PET-OMAD predicts that Heusler ScNi2Sn (space group Fm-3m) has a (∂P/∂T)_V at 300 K (MLIP) of 5.95 MPa/K.